DFT results

HSE gives ZnBe2O3 (Imm2) a net spin moment of 0.0 Bohr magnetons per atom.

r2SCAN+U gives DyCu4In3O8 (R-3m) (remark: 4f moments left out) a net spin moment of 0.0 Bohr magnetons per atom.